First-principles data

[EAM (force field)] W5Mo (No. 65), uniaxial [100] strain of -2%: total energy per atom referenced to zero strain = 8.050 meV atom⁻¹, tension-positive uniaxial stress = -8.079 GPa
[DFT (PBE)] cubic perovskite KNbO3, +2% (001) biaxial strain: total energy per atom referenced to zero strain = 12.38 meV atom⁻¹, average in-plane stress (tensile positive) = 7.571 GPa